Simulation summary

LDA predicts that RhPt<sub>3</sub> (P4/mmm) (remark: doubtful: it includes the strain energy of another functional's geometry) has an E<sub>f</sub> of 0.01 eV per atom.
LDA predicts that K<sub>2</sub>Sr<sub>2</sub>STe<sub>2</sub> (Immm) (remark: doubtful: it includes the strain energy of another functional's geometry) has an E<sub>f</sub> of -1.44 eV per atom.